Computed values

crystal  symmetry  system  measured  method  remark  result
Cd2HgSeTe2  P3m1, trigonal  -  -  PET-OMat-S (machine-learned potential)  -  elastic constant C44 13.03 GPa; Poisson's ratio (Hill average) 0.324
InGaS2  -  atomically thin sheet  -  SCAN  doubtful  electron affinity 4.55 eV
NbWS2Se2  Cm, monoclinic  atomically thin sheet, 2-layer slab  -  PBE+rVV10L  doubtful  work function 5.83 eV
MgSnP2  I-42d  (110) surface, 6.3 Å film  -  revTPSS  -  theoretical band gap 0.70 eV
InGaAl2O6  R3, rhombohedral  aluminum-site lead (site 2 of 2), 1/8 substitution  -  DFT-PBE  -  theoretical widest gap near the Fermi level 1.621 eV; theoretical gap between filled and empty levels 0.000 eV
TiO2(B)  C2/m  (100) surface, 5.8 Å film  TiO2 (phase not stated): ionisation energy = 7.3 eV  PBE+U  -  ionization potential 7.80 eV
ZnCdO2  -  (110) surface slab, ~9 Å thick ({100} of the parent cubic lattice), outermost Cd replaced by Mn  -  HSE03  -  largest spin moment on one atom 4.166 μB
w-BN(11-20)  P6_3mc, hexagonal  12.7 Å thick  -  HSE06@PBE  -  ionization potential 7.53 eV
ZrSiS  P4/nmm, tetragonal  -  a = 3.544 Å (tetragonal), density = 4.96 g/cm³ (tetragonal, calculated from X-ray cell)  DFT-PBE  -  lattice constant a 3.545 Å; lattice constant c 8.187 Å; density 4.886 g/cm³; mean distance to the nearest neighbour 2.612 Å; mean distance from Zr to its 9 nearest neighbours 2.760 Å
WSSe  -  tungsten-site chromium in a sheet, Cr doping level: 25%  -  LAK  doubtful  electron affinity 3.87 eV
HgGeSb2  R3m  (11-20) surface, 6.7 Å film  -  DFT (LDA)  -  surface energy 0.39 J/m²
MnPS3  -  atomically thin sheet  -  DFT-r2SCAN  not the ground state  electron affinity 5.00 eV
WB  C2/c, monoclinic  neutral vacant boron site, 32-atom supercell  -  DFT-r2SCAN  -  largest shift of a host atom 0.038 Å
Ta2VC3  Immm  -  -  DFT-PBEsol  -  volume 10.4 Å³ per atom
TiHfCN  I-4m2, tetragonal  titanium-site bismuth, 1/8 substitution  -  DFT-PBEsol  -  density of states within about 0.4 eV of the Fermi level 0.267 states/eV per atom
RuIr  P-3m1, trigonal  -  -  DFT-r2SCAN  -  volume 13.9 Å³ per atom
Al5P2As3  R3m, rhombohedral  -  -  SevenNet-l3i5 (machine-learned potential)  -  volume 22.3 Å³ per atom
InCl(001)  Cmcm, orthorhombic  9.0 Å thick  -  rSCAN  -  ionization potential 5.45 eV
PtNiGeSi  P2_1/m, monoclinic  -  -  DFT-PBEsol  -  lowest optical phonon at the zone centre (negative if imaginary) 89.40 cm⁻¹
antifluorite Li2Se(111)  -  3.4 Å thick  -  DFT-PBEsol  -  ionization potential 4.75 eV
rock-salt LuBi  Fm-3m  (001) surface, 6.2 Å film  -  DFT-PBE  doubtful  density of states within about 0.2 eV of the Fermi level 0.090 states/eV per atom
TiNiSi2  Pmmn, orthorhombic  -  -  DFT-PBEsol  -  density of states within about 0.2 eV of the Fermi level 0.339 states/eV per atom
BaSr5GaBiO2  P4/mmm, tetragonal  -  -  SevenNet-l3i5 (machine-learned potential)  -  elastic constant C44 14.93 GPa; highest zone-centre vibration of the computed cell 242.1 cm⁻¹; Poisson's ratio (Hill average) 0.263; longitudinal speed of sound in a polycrystal 3.147 km/s; transverse speed of sound in a polycrystal 1.784 km/s; elastic Debye temperature 192.1 K
HfTi2N3  Immm, orthorhombic  -  -  DFT-PBEsol  -  theoretical band gap 0.00 eV